crystal  space group  case  functional  r.m.s. atomic displacement √⟨u²⟩ relative to the lattice sites [angstrom]  ε_max, largest principal strain against the volume-matched perfect crystal, in any cell, ±2 pp [%]
elemental tantalum (Ta)  Im-3m, No. 229  In randomly substituted for Ta, 3.0 per 100 lattice sites  PBEsol  0.05  0.2
copper dialuminide (CuAl2)  I4/mcm, No. 140  P randomly substituted for Al, 6.2 per 100 lattice sites, or 9% of the Al sites  PBEsol  0.11  1.1
copper (Cu)  Fm-3m, No. 225  Ga randomly substituted for Cu, 2.9 per 100 lattice sites  PBEsol  0.02  0.7